Relaxed structures from a DFT study of V on Al's site at the threading mixed (a+c) dislocation in AlN (P63mc)

They can include metastable forms and reference structures, such as a clean host or a free molecule. Learned potentials proposed many of the starting structures, and made any amorphous part.

The defect in the dipole's cell (Al335N336V, charge -2, net moment 4 μB), relaxed in r2SCAN:
672
Lattice="18.421 -18.8895 1.8583 18.7425 18.8895 -2.6399 0 0 9.9566" pbc="T T T"
N 16.724 11.741 -1.462
N 22.904 11.657 -1.542
Al 27.489 7.231 -1.403
N 19.842 11.698 -1.419
Al 25.944 9.859 -1.266
N 21.572 14.376 -1.273
N 15.366 14.489 -1.289
Al 13.504 9.954 -1.157
N 18.494 14.42 -1.224
Al 24.437 7.209 -1.077
Al 26.069 4.575 -1.043
Al 15.113 7.212 -0.999
Al 22.881 9.875 -0.996
Al 24.474 12.526 -1.016
N 20.393 17.098 -0.964
Al 18.26 7.217 -0.882
Al 21.369 7.203 -0.908
Al 16.66 9.924 -0.936
Al 19.791 9.897 -0.886
Al 15.156 12.653 -0.909
N 17.312 17.154 -0.941
Al 27.888 2.021 -0.774
Al 16.832 4.518 -0.797
Al 19.957 4.519 -0.768
Al 23.036 4.519 -0.842
Al 18.309 12.601 -0.782
Al 21.416 12.571 -0.816
Al 31.398 1.254 -0.67
Al 24.843 1.846 -0.679
Al 34.502 0.995 -0.624
Al 18.677 1.819 -0.578
Al 21.765 1.817 -0.605
Al 16.972 15.33 -0.565
Al 20.084 15.283 -0.562
Al 29.588 -0.505 -0.541
Al 26.666 -0.814 -0.41
N 31.878 4.672 -0.287
Al 18.905 18.006 -0.259
Al 9.446 0.484 -0.11
Al 33.417 3.702 -0.082
N 30.515 -4.234 0.046
Al 6.556 0.778 0.045
N 7.09 4.421 -0.019
Al 28.684 -3.47 0.068
Al 3.499 0.864 0.066
Al 13.165 -3.684 0.226
N 28.988 4.629 0.339
N 8.833 7.1 0.296
Al 5.433 3.536 0.386
N 10.404 9.905 0.44
Al 30.396 -6.114 0.515
N 10.372 4.276 0.469
N 27.442 7.239 0.477
N 8.738 -4.649 0.639
Al 8.62 3.436 0.591
N 11.968 7.118 0.648
N 25.901 9.875 0.619
Al 11.763 -6.368 0.698
Al 30.559 3.853 0.745
Al 7.195 6.209 0.697
N 7.18 -7.275 0.792
N 26.055 4.553 0.838
N 24.416 7.207 0.81
N 13.525 9.944 0.762
N 32.654 -1.569 0.944
Al 29.021 6.388 0.896
N 15.13 7.196 0.914
N 22.855 9.887 0.896
N 24.419 12.559 0.872
Al 10.258 -9.023 0.982
Al 10.29 -3.838 1.035
N 13.681 4.414 0.964
Al 10.364 6.126 1.036
N 18.271 7.211 1.022
N 21.367 7.201 0.988
Al 27.474 8.999 1.045
N 16.669 9.929 0.972
N 19.784 9.905 1.013
N 15.159 12.669 0.999
Al 32.217 -3.43 1.056
N 27.932 1.945 1.111
N 16.855 4.497 1.112
N 19.973 4.506 1.133
N 23.044 4.506 1.051
N 18.292 12.62 1.121
N 21.379 12.596 1.08
Al 8.754 -6.402 1.203
N 5.835 -4.574 1.167
N 31.411 1.394 1.226
N 24.864 1.821 1.219
Al 11.938 8.978 1.189
N 29.559 -0.547 1.336
N 34.5 1.034 1.281
N 12.517 1.612 1.334
N 15.607 1.76 1.316
N 18.699 1.8 1.324
N 21.786 1.801 1.296
Al 25.984 6.34 1.313
N 20.026 15.318 1.337
N 16.918 15.357 1.335
Al 27.626 3.736 1.394
Al 13.556 6.262 1.417
Al 24.413 8.983 1.376
Al 13.509 11.789 1.361
N 7.778 -1.952 1.472
N 20.515 -0.909 1.529
N 23.596 -0.901 1.506
N 26.658 -0.84 1.483
Al 12.166 3.435 1.547
Al 22.929 6.304 1.547
Al 15.075 9.03 1.462
Al 22.919 11.654 1.546
N 4.723 -1.835 1.602
N 11.278 -1.352 1.607
N 14.331 -1.004 1.646
N 17.428 -0.921 1.571
Al 34.265 -0.805 1.635
Al 24.615 3.628 1.64
Al 16.712 6.317 1.6
Al 19.838 6.313 1.638
Al 18.222 9.017 1.588
Al 21.335 8.991 1.559
Al 16.691 11.734 1.613
N 18.852 18.048 1.639
N 22.322 -14.388 1.712
N 19.209 -14.34 1.733
Al 7.401 -3.737 1.724
N 22.329 -3.619 1.724
N 9.43 0.551 1.746
Al 15.319 3.58 1.719
Al 19.833 11.689 1.66
Al 15.239 14.471 1.708
N 19.234 -3.615 1.753
N 25.452 -3.595 1.768
Al 31.319 -0.528 1.762
Al 18.448 3.613 1.777
Al 21.547 3.61 1.752
N 33.392 3.778 1.788
Al 18.448 14.394 1.841
Al 21.552 14.356 1.809
N 16.157 -14.274 1.894
N 20.931 -11.687 1.874
N 24.075 -11.735 1.928
N 22.544 -9.021 1.931
N 20.932 -6.318 1.872
N 24.055 -6.324 1.902
N 16.167 -3.638 1.864
N 6.565 0.823 1.94
Al 23.368 0.914 1.931
Al 26.467 0.987 1.866
Al 29.562 1.346 1.902
Al 18.845 -17.981 1.957
N 17.837 -11.648 1.978
N 19.428 -8.994 1.96
N 25.688 -9.031 2.046
N 17.84 -6.311 1.962
Al 4.408 -3.645 1.983
N 28.631 -3.485 1.96
Al 14.127 0.827 2.02
N 3.514 0.895 1.965
Al 17.192 0.896 1.993
Al 20.277 0.905 1.973
Al 33.033 1.997 2.038
N 16.345 -8.985 2.135
N 27.206 -6.274 2.065
N 13.143 -3.773 2.095
Al 17.276 17.116 2.129
Al 20.36 17.07 2.111
Al 20.735 -15.3 2.218
N 14.779 -6.35 2.187
Al 19.006 -1.804 2.208
Al 22.094 -1.802 2.175
Al 25.187 -1.769 2.174
Al 28.28 -1.645 2.167
Al 11.183 0.518 2.18
Al 17.669 -15.261 2.304
N 14.774 -11.618 2.255
Al 15.928 -1.829 2.287
Al 9.421 -1.363 2.284
Al 6.335 -1.013 2.28
Al 3.243 -0.928 2.341
N 5.451 3.574 2.293
Al 22.474 -12.618 2.425
N 30.405 -6.176 2.424
Al 20.804 -4.507 2.372
Al 23.92 -4.499 2.383
Al 12.854 -1.985 2.41
Al 19.376 -12.584 2.456
Al 20.982 -9.904 2.512
N 13.274 -8.995 2.451
Al 19.401 -7.2 2.525
Al 22.501 -7.212 2.489
Al 17.73 -4.507 2.454
Al 27.083 -4.424 2.503
N 8.633 3.459 2.481
N 30.422 3.712 2.516
Al 16.322 -12.543 2.65
Al 17.901 -9.882 2.623
Al 24.103 -9.929 2.551
Al 25.643 -7.197 2.585
N 11.723 -6.383 2.571
Al 8.197 1.614 2.645
N 7.218 6.23 2.606
N 11.729 -11.611 2.676
Al 27.246 -9.947 2.74
Al 16.342 -7.207 2.696
Al 14.707 -4.556 2.655
Al 5.114 1.743 2.656
Al 2.03 1.797 2.666
Al 28.798 -7.127 2.837
N 10.164 -3.708 2.811
Al 31.965 4.601 2.824
N 28.959 6.351 2.777
Al 14.845 -9.866 2.886
N 10.208 -9.012 2.862
N 27.422 8.963 2.929
Al 13.3 -12.492 3.05
Al 13.298 -7.229 3.011
Al 30.381 -4.329 3.002
N 32.15 -3.445 2.973
Al 7.098 4.381 3.047
N 10.419 6.132 2.959
N 8.691 -6.377 3.08
Al 11.713 -4.605 3.12
N 11.974 8.965 3.107
N 25.928 6.305 3.199
Al 11.791 -9.866 3.272
N 27.525 3.666 3.26
N 13.587 6.247 3.327
N 24.372 8.961 3.265
N 13.544 11.805 3.272
N 12.14 3.452 3.433
N 22.888 6.279 3.442
Al 8.805 7.089 3.357
N 15.096 9.028 3.372
N 22.9 11.655 3.436
Al 10.266 -7.258 3.453
N 34.214 -0.778 3.525
N 24.548 3.59 3.532
Al 29.096 4.607 3.458
N 16.711 6.304 3.505
N 19.816 6.297 3.538
N 18.221 9.018 3.492
N 21.316 8.983 3.455
Al 10.369 9.908 3.51
N 16.707 11.759 3.521
N 7.286 -3.658 3.587
N 31.291 -0.542 3.634
N 15.301 3.561 3.625
Al 10.421 4.304 3.561
Al 27.488 7.223 3.576
N 19.837 11.7 3.56
N 18.416 3.589 3.681
N 21.5 3.58 3.652
Al 11.95 7.135 3.71
Al 25.941 9.848 3.714
N 18.49 14.422 3.745
N 21.571 14.376 3.704
N 15.325 14.544 3.651
Al 8.835 -4.635 3.76
N 23.316 0.879 3.833
N 26.414 0.951 3.767
N 29.52 1.303 3.79
Al 13.496 9.964 3.827
N 18.855 -17.951 3.858
Al 7.229 -7.262 3.896
N 4.33 -3.601 3.875
N 14.108 0.792 3.912
N 17.161 0.864 3.892
N 20.234 0.873 3.874
N 33.017 2.04 3.917
Al 26.067 4.573 3.935
Al 24.435 7.205 3.902
Al 32.608 -1.701 3.993
N 11.172 0.505 4.049
Al 13.652 4.454 4.024
Al 15.11 7.214 3.978
Al 16.652 9.933 4.041
Al 22.879 9.873 3.982
Al 24.474 12.522 3.959
N 20.391 17.1 4.012
N 17.311 17.165 4.035
N 20.748 -15.273 4.121
N 18.967 -1.837 4.106
N 22.049 -1.834 4.076
N 25.14 -1.803 4.076
N 28.223 -1.683 4.056
N 9.31 -1.242 4.134
Al 23.034 4.518 4.137
Al 18.257 7.22 4.096
Al 21.367 7.203 4.07
Al 19.789 9.898 4.091
Al 15.13 12.686 4.059
N 17.671 -15.231 4.199
N 15.895 -1.868 4.181
N 6.255 -0.956 4.178
N 3.178 -0.879 4.24
Al 27.884 2.017 4.201
Al 16.83 4.517 4.181
Al 19.955 4.52 4.21
Al 18.306 12.605 4.197
Al 21.415 12.571 4.162
N 22.482 -12.596 4.327
Al 5.847 -4.594 4.266
N 17.69 -4.538 4.347
N 20.767 -4.532 4.272
N 23.878 -4.525 4.287
N 12.852 -2.046 4.286
Al 34.477 0.971 4.341
Al 31.388 1.235 4.302
Al 24.838 1.847 4.298
N 19.373 -12.565 4.352
N 20.973 -9.898 4.412
N 19.373 -7.212 4.421
N 22.484 -7.223 4.392
N 27.014 -4.467 4.399
Al 29.562 -0.518 4.447
Al 12.496 1.643 4.411
Al 15.586 1.788 4.395
Al 18.675 1.818 4.401
Al 21.762 1.818 4.374
Al 16.994 15.341 4.41
Al 20.088 15.284 4.413
N 16.307 -12.522 4.535
N 17.879 -9.878 4.515
N 24.106 -9.927 4.458
N 25.633 -7.218 4.495
N 14.659 -4.599 4.539
N 8.135 1.7 4.534
Al 17.37 -17.043 4.586
N 16.302 -7.224 4.584
Al 7.732 -2.023 4.587
Al 17.408 -0.898 4.646
Al 20.493 -0.891 4.606
Al 23.573 -0.882 4.586
Al 26.639 -0.807 4.569
N 1.981 1.842 4.565
N 5.065 1.795 4.554
N 27.263 -9.964 4.656
N 28.795 -7.175 4.748
Al 4.689 -1.868 4.686
Al 14.305 -0.97 4.713
N 31.877 4.667 4.69
Al 18.911 18.011 4.72
Al 19.246 -14.377 4.816
Al 22.345 -14.419 4.787
N 14.81 -9.879 4.771
N 30.143 -4.397 4.815
Al 19.218 -3.598 4.832
Al 22.304 -3.602 4.8
Al 25.411 -3.574 4.847
Al 11.17 -1.367 4.786
N 13.258 -12.509 4.927
N 13.253 -7.277 4.894
Al 9.452 0.49 4.883
Al 33.415 3.693 4.894
Al 16.215 -14.319 4.987
Al 20.946 -11.701 4.953
Al 24.072 -11.747 4.997
Al 19.439 -8.992 5.042
Al 22.54 -9.018 5.005
Al 17.842 -6.297 5.046
Al 20.924 -6.306 4.95
Al 24.036 -6.308 4.975
N 11.671 -4.745 4.968
Al 16.161 -3.611 4.951
Al 28.542 -3.487 5.008
Al 6.559 0.784 5.023
Al 3.496 0.865 5.043
N 7.088 4.427 4.962
Al 17.872 -11.664 5.065
Al 25.67 -9.029 5.113
Al 27.175 -6.25 5.13
N 11.745 -9.899 5.154
Al 16.37 -8.983 5.224
Al 13.155 -3.707 5.213
N 10.205 -7.315 5.332
Al 14.792 -6.331 5.277
N 28.994 4.624 5.319
N 8.832 7.102 5.276
Al 14.83 -11.641 5.35
Al 5.432 3.538 5.365
N 10.398 9.906 5.427
Al 13.318 -9.009 5.549
Al 30.311 -6.125 5.502
N 10.374 4.284 5.453
N 27.443 7.238 5.456
N 8.724 -4.706 5.609
Al 8.619 3.438 5.573
N 11.969 7.124 5.627
N 25.903 9.874 5.599
Al 11.774 -6.42 5.695
Al 30.564 3.837 5.726
Al 7.194 6.212 5.677
N 13.533 9.95 5.742
Al 11.79 -11.641 5.776
N 7.177 -7.291 5.776
N 26.054 4.554 5.816
N 24.416 7.207 5.789
N 24.421 12.557 5.847
Al 10.296 -3.817 5.867
N 32.657 -1.54 5.913
N 13.687 4.428 5.94
Al 29.023 6.385 5.874
N 15.133 7.201 5.891
N 16.671 9.932 5.948
N 22.856 9.886 5.874
Al 10.256 -9.043 5.96
N 23.043 4.507 6.029
Al 10.364 6.133 6.015
N 18.272 7.212 6
N 21.367 7.2 5.966
Al 27.476 8.998 6.025
N 19.786 9.904 5.991
N 15.175 12.703 5.97
N 5.833 -4.579 6.145
N 27.928 1.95 6.086
N 16.856 4.5 6.089
N 19.973 4.507 6.111
N 18.302 12.623 6.1
N 21.384 12.595 6.058
Al 8.757 -6.426 6.186
N 34.496 1.052 6.247
N 31.404 1.413 6.197
N 24.859 1.826 6.198
Al 11.942 8.986 6.165
Al 32.417 -3.32 6.34
N 29.549 -0.531 6.322
N 12.514 1.641 6.306
N 15.609 1.768 6.297
N 18.7 1.802 6.303
N 21.784 1.802 6.274
Al 25.985 6.341 6.291
Al 13.51 11.813 6.324
N 20.053 15.32 6.313
N 16.994 15.368 6.313
Al 27.626 3.739 6.37
Al 13.559 6.27 6.394
Al 15.077 9.034 6.439
Al 24.414 8.983 6.354
N 17.322 -17.002 6.481
N 7.8 -1.974 6.465
N 17.44 -0.919 6.548
N 20.516 -0.908 6.508
N 23.589 -0.9 6.485
N 26.637 -0.821 6.461
Al 12.169 3.454 6.511
Al 22.929 6.305 6.526
Al 21.337 8.99 6.537
Al 22.922 11.652 6.524
N 4.724 -1.837 6.584
N 14.372 -0.991 6.612
Al 34.282 -0.775 6.614
Al 24.613 3.631 6.619
Al 16.713 6.32 6.577
Al 19.838 6.313 6.616
Al 18.223 9.018 6.566
Al 16.696 11.735 6.583
Al 19.838 11.686 6.638
N 18.879 18.055 6.617
N 22.319 -14.387 6.691
N 19.205 -14.343 6.711
Al 7.421 -3.763 6.691
N 19.232 -3.616 6.732
N 22.319 -3.619 6.704
N 11.38 -1.223 6.689
Al 31.311 -0.51 6.739
N 9.417 0.523 6.741
Al 15.319 3.586 6.696
Al 21.547 3.611 6.731
N 16.17 -3.636 6.845
N 25.42 -3.594 6.753
Al 26.462 0.997 6.846
Al 18.447 3.615 6.755
N 33.39 3.785 6.767
Al 18.491 14.392 6.829
Al 21.568 14.354 6.788
Al 15.373 14.47 6.776
Al 18.835 -17.985 6.933
N 16.153 -14.278 6.872
N 20.928 -11.688 6.853
N 24.074 -11.733 6.907
N 19.426 -8.995 6.939
N 22.541 -9.022 6.91
N 17.838 -6.311 6.941
N 20.929 -6.319 6.851
N 24.049 -6.325 6.881
N 28.492 -3.432 6.858
N 6.556 0.82 6.91
N 3.51 0.896 6.941
Al 23.366 0.915 6.91
Al 29.557 1.356 6.882
N 17.834 -11.649 6.957
N 25.686 -9.03 7.025
N 27.197 -6.266 7.044
Al 4.413 -3.646 6.961
Al 14.12 0.833 6.984
Al 17.192 0.897 6.969
Al 20.276 0.905 6.951
Al 33.031 2.005 7.021
N 16.341 -8.984 7.114
N 13.148 -3.747 7.082
Al 28.257 -1.636 7.128
Al 17.311 17.126 7.112
Al 20.38 17.071 7.09
Al 20.732 -15.301 7.196
N 14.771 -11.617 7.235
N 14.774 -6.345 7.163
Al 19.01 -1.803 7.186
Al 22.092 -1.802 7.155
Al 25.182 -1.768 7.153
Al 6.36 -1.021 7.241
Al 11.167 0.561 7.16
Al 17.663 -15.266 7.281
Al 15.944 -1.824 7.261
Al 9.555 -1.583 7.292
Al 3.248 -0.927 7.317
N 5.451 3.574 7.273
Al 19.373 -12.585 7.434
Al 22.473 -12.618 7.403
N 13.269 -8.985 7.434
N 30.392 -6.206 7.407
Al 17.73 -4.507 7.432
Al 20.799 -4.509 7.352
Al 23.908 -4.501 7.365
Al 12.912 -1.949 7.377
Al 20.98 -9.905 7.49
Al 24.102 -9.928 7.529
Al 19.398 -7.201 7.503
Al 22.499 -7.213 7.467
Al 27.075 -4.411 7.481
N 8.634 3.455 7.465
N 30.423 3.718 7.499
Al 16.319 -12.544 7.629
Al 17.898 -9.882 7.601
Al 25.642 -7.195 7.559
N 11.715 -6.356 7.574
Al 14.705 -4.551 7.629
Al 8.193 1.599 7.605
Al 5.114 1.74 7.632
Al 2.029 1.799 7.644
N 7.22 6.233 7.586
N 11.73 -11.61 7.655
Al 27.244 -9.945 7.721
Al 16.338 -7.204 7.672
N 10.134 -3.647 7.702
N 10.207 -9.01 7.841
Al 28.8 -7.117 7.815
Al 31.963 4.61 7.803
N 28.959 6.357 7.754
Al 14.841 -9.863 7.865
V 30.448 -4.152 7.919
N 10.42 6.136 7.937
N 27.426 8.974 7.908
Al 13.298 -12.496 8.028
Al 13.294 -7.214 7.994
Al 7.1 4.381 8.023
N 8.697 -6.364 8.068
Al 11.678 -4.545 8.051
N 11.979 8.968 8.083
N 32.422 -3.291 8.178
N 27.526 3.668 8.236
N 25.93 6.309 8.177
N 24.376 8.966 8.243
N 13.574 11.79 8.246
Al 11.79 -9.865 8.251
N 13.589 6.253 8.305
Al 8.808 7.095 8.336
Al 10.265 -7.256 8.431
N 12.146 3.468 8.406
Al 29.094 4.613 8.434
N 22.891 6.281 8.42
N 15.103 9.023 8.351
N 21.319 8.983 8.434
N 34.278 -0.724 8.503
N 24.551 3.59 8.511
Al 10.418 4.304 8.533
N 16.714 6.304 8.483
N 19.818 6.295 8.516
N 18.227 9.013 8.469
Al 10.384 9.923 8.484
N 7.297 -3.668 8.565
N 31.324 -0.513 8.606
N 15.301 3.566 8.604
N 21.502 3.58 8.63
Al 8.864 -4.613 8.728
N 18.418 3.59 8.659
Al 11.95 7.137 8.687
N 18.853 -17.946 8.835
N 23.322 0.878 8.812
N 26.423 0.95 8.75
N 29.528 1.315 8.772
Al 7.231 -7.258 8.869
N 4.343 -3.602 8.853
N 14.101 0.801 8.883
N 17.162 0.864 8.869
N 20.237 0.873 8.852
N 33.03 2.053 8.902
N 28.265 -1.689 9.039
Al 32.697 -1.599 9.013
N 11.147 0.594 9.04
Al 13.654 4.462 9.002
N 20.747 -15.271 9.099
N 18.973 -1.836 9.086
N 22.059 -1.834 9.056
N 25.161 -1.802 9.057
N 6.284 -0.959 9.145
N 17.67 -15.226 9.175
Al 5.856 -4.597 9.241
N 15.903 -1.863 9.161
N 9.428 -1.363 9.193
N 3.195 -0.879 9.217
N 19.372 -12.563 9.33
N 22.483 -12.595 9.306
N 17.693 -4.536 9.326
N 20.776 -4.531 9.252
N 23.908 -4.522 9.272
N 12.883 -2.018 9.259
N 20.974 -9.896 9.39
N 24.11 -9.923 9.437
N 19.375 -7.21 9.399
N 22.49 -7.22 9.371
N 27.118 -4.447 9.41
Al 12.509 1.688 9.382
Al 15.586 1.792 9.366
N 16.305 -12.516 9.514
N 17.878 -9.875 9.493
N 25.651 -7.207 9.474
N 14.653 -4.591 9.514
Al 7.748 -2.035 9.548
N 8.126 1.673 9.496
N 1.988 1.843 9.543
N 5.067 1.79 9.533
Al 17.369 -17.036 9.562
N 27.271 -9.951 9.637
N 16.3 -7.219 9.561
Al 17.416 -0.896 9.627
Al 20.5 -0.892 9.585
Al 23.586 -0.884 9.563
N 28.838 -7.129 9.74
Al 4.707 -1.868 9.656
Al 11.283 -1.195 9.676
Al 14.331 -0.953 9.699
Al 19.246 -14.374 9.794
Al 22.345 -14.418 9.765
N 14.804 -9.867 9.75
Al 19.223 -3.598 9.811
Al 22.319 -3.602 9.778
Al 25.456 -3.57 9.822
N 13.256 -12.501 9.906
Al 20.947 -11.7 9.931
N 13.241 -7.244 9.875
Al 20.927 -6.305 9.929
N 11.604 -4.628 9.935
Al 16.163 -3.61 9.928
Al 16.214 -14.314 9.965
Al 17.872 -11.662 10.043
Al 24.074 -11.745 9.976
Al 19.439 -8.99 10.02
Al 22.542 -9.016 9.984
Al 17.844 -6.296 10.024
Al 24.046 -6.307 9.954
N 11.742 -9.886 10.132
Al 25.675 -9.023 10.093
Al 27.196 -6.246 10.115
Al 16.37 -8.979 10.202
Al 14.827 -11.633 10.328
N 10.204 -7.288 10.307
Al 14.795 -6.322 10.26
Al 13.311 -8.99 10.526
Al 11.788 -11.631 10.754
N 17.338 -16.989 11.461
